First-principles data

We ran r²SCAN on YScPd$_{2}$ intermetallic in P4/mmm, no. 123 and found that its permittivity at 633 nm (ε1) is -6.3 and its permittivity at 633 nm (ε2) is 7.4.